DFT results

Crystal & Symmetry & Functional & Result \\
\hline
intermetallic CrAu₆Al₂ & Fmmm, No. 69 & DFT (r2SCAN) & highest spin moment in any atom-centred sphere 3.56 Bohr magnetons \\
intermetallic TaNb₆Mo₃ & P2₁/m, No. 11 & DFT (r2SCAN) & Nb–Mo nearest-neighbor distance 2.76 Å; minimum Nb–Nb interatomic distance 2.82 Å; Ta–Nb nearest-neighbor distance 2.84 Å \\
intermetallic MoNi₈ & I4/mmm, No. 139 & DFT (r2SCAN) & formation energy from the elements 0.00 eV per atom \\
zinc chromite & P1, No. 1 & r2SCAN+U & mean Bader basin volume V_Bader of Zn 10.2 Å^3; mean Bader basin volume V_Bader of Cr 7.8 Å^3; mean Bader basin volume V_Bader of O 11.7 Å^3 \\
intermetallic Pd₃Cu₁₂Au & P4/mmm, No. 123 & DFT (r2SCAN) & formation energy from the elements -0.09 eV per atom \\
Cs2CdU3S8 & R3m & r2SCAN+rVV10 & electron effective mass in the ab plane 1.8 m_e \\
titanium cobalt arsenide Ti₆CoAs₂ & P6̄2m, No. 189 & DFT (r2SCAN) & bulk elastic modulus 146 GPa \\
intermetallic Zr₂CuAl₄ & Cmcm, No. 63 & DFT (r2SCAN) & mean Bader basin volume V_Bader of Zr 16.3 Å^3; mean Bader basin volume V_Bader of Cu 23.3 Å^3; mean Bader basin volume V_Bader of Al 15.9 Å^3 \\
intermetallic RhIr₄Al₅ & P4/mmm, No. 123 & DFT (r2SCAN) & Re(ε) at 633 nm 1.7; imaginary part of the dielectric function at 633 nm 15 \\
gold gallium sulfide AuGaS₂ & Pc, No. 7 & r2SCAN with spin–orbit coupling & valence-band spin splitting Δv 15 meV; valence-band spin-splitting strength αv 0.31 eV Å; CB spin splitting 18 meV; SOC-induced spin-splitting parameter α (conduction band) 0.17 eV Å \\
strontium chromium cobalt phosphide SrCrCoP₂ & I4̄m2, No. 119 & DFT (r2SCAN) & highest spin moment in any atom-centred sphere 2.34 Bohr magnetons \\
intermetallic ScCrIr₄Ga₂ & P4/mmm, No. 123 & DFT (r2SCAN) & free-carrier plasma frequency 3.73 eV; RMS Fermi velocity 4.99 ×10⁵ m/s; ρ·λ 18.6 ×10⁻¹⁶ Ω m²; lowest plasma frequency ωp 1.76 eV; ħω_p (max) 5.95 eV; resistivity–mean free path product along the best axis 7.83 ×10⁻¹⁶ Ω m² \\